We ran optB86b-vdW on a (010)-oriented surface of Sn2HfGeO8 (Cmmm, no. 65) (10.0 Å thick film) and found that its E_vac − E_CBM is 5.88 eV. When the (110) surface of Al2CS (I-42d) (10.6 Å film) is calculated with DFT (r2SCAN), the E_vac − E_CBM is 3.58 eV. When a (001)-oriented surface of CsTeSe3 (P2_1/c, no. 14) (6.5 Å thick film) is calculated with DFT-PBEsol, the E_vac − E_CBM is 3.42 eV. We ran rVV10 on a sheet of SiBiTe3 (R-3) (2 layers) and found that its E_vac − E_CBM is 4.30 eV. We ran hybrid DFT (HSE06) on a (11-20) film of Zn2HgS3 (~8 Å thick, indexed on the ordered crystal's axes) and found that its E_vac − E_CBM is 3.84 eV. We ran r2SCAN+rVV10 on a (010)-oriented surface of avogadrite (potassium borofluoride) (Pnma, no. 62) (8.2 Å thick film) and found that its E_vac − E_CBM is 0.82 eV. When the (11-20) surface of NaBeSb (P63/mmc) (4.1 Å film) is calculated with TASK, the E_vac − E_CBM is 1.80 eV. We ran hybrid DFT (HSE06) on a (100)-oriented surface of TcCoSr2O6 (I4/m, no. 87) (8.2 Å thick film) (remark: not the ground state) and found that its E_vac − E_CBM is 4.02 eV. When a (11-20)-oriented surface of cadmium monosulfide (R3m, no. 160) (10.3 Å thick film) is calculated with hybrid DFT (HSE06), the E_vac − E_CBM is 3.98 eV. As measured, CdS (P63mc) has an electron affinity of 4.5 eV. When a (11-20) film of K2CuCoH6 (about 11 Å thick (on the ordered crystal's own axes)) is calculated with HISS, the E_vac − E_CBM is 1.47 eV. We ran hybrid DFT (HSE06) on the (100) surface of CdHg2S3 (Imm2) (6.2 Å film) and found that its E_vac − E_CBM is 4.20 eV. When a (0001)-oriented surface of SnInI3 (R-3, no. 148) (7.8 Å thick film) is calculated with DFT (r2SCAN), the E_vac − E_CBM is 2.83 eV. When a sheet of SbBO3 is calculated with DFT (r2SCAN), the E_vac − E_CBM is 2.02 eV. When the (110) surface of RbKNaSb (F-43m) (8.6 Å film) is calculated with HISS, the E_vac − E_CBM is 1.61 eV. We ran rev-vdW-DF2 on the (001) surface of SrPb2F6 (Immm) (18.6 Å film) and found that its E_vac − E_CBM is 2.19 eV. When a (100)-oriented surface of VZnAgO4 (I-4, no. 82) (10.1 Å thick film) is calculated with DFT-PBEsol, the E_vac − E_CBM is 4.86 eV. We ran DFT (r2SCAN) on a (001)-oriented surface of high-temperature barium metasilicate (6.2 Å thick film) and found that its E_vac − E_CBM is 0.65 eV. When a sheet of AgNCO (P2_1/m, no. 11) (layer count 2) is calculated with r2SCAN+D4, the E_vac − E_CBM is 4.31 eV. When a (010)-oriented surface of Y2MgF8 (C2/m, no. 12) (10.5 Å thick film) is calculated with vdW-DF-cx, the E_vac − E_CBM is 1.75 eV. We ran DFT-PBEsol on a (101)-oriented surface of AlAuS2 (P4_2/m, no. 84) (8.3 Å thick film) and found that its E_vac − E_CBM is 4.06 eV. When a (001)-oriented surface of ZnMgO2 (I4_1/amd, no. 141) (6.4 Å thick film) is calculated with HSEsol, the E_vac − E_CBM is 2.69 eV. We ran hybrid DFT (HSE06) on a (10-10)-oriented surface of RhLiS2 (P-3m1, no. 164) (6.2 Å thick film) and found that its E_vac − E_CBM is 5.22 eV. We ran HISS on a neutral Pd-site vacancy (V_{Pd}) in a sheet of palladium(II) selenite (40-atom host supercell) (remark: doubtful) and found that its E_vac − E_CBM is 6.42 eV. When the (010) surface of Cu2GeS3 (Imm2) (22.1 Å film) is calculated with r2SCAN+SOC, the E_vac − E_CBM is 4.77 eV.